Simulation summary

| Compound | Symmetry | Method | Shear modulus [GPa] | Elastic modulus [GPa] |
|---|---|---|---|---|
| GePb2SnTe4 | Imma, no. 74 | r²SCAN+rVV10 | 32.2 | 79 |
| C2MoRe3 | P-6m2, no. 187 | r2SCAN | 259 | 639 |
| CuS4ScZr | Imma, no. 74 | r2SCAN | 38 | 99 |
| Fe5Mn | P6/mmm, no. 191 | r2SCAN | 40 | 109 |
| B2Co5Ta3 | P4/mbm, no. 127 | r2SCAN | 140 | 355 |
| VCo4H5 | I4/m | r2SCAN | 129 | 318 |
| CaNi2 | P6/mmm, no. 191 | r2SCAN | 38 | 98 |
| AlAu3O4 | P-1, no. 2 | r2SCAN | 50 | 134 |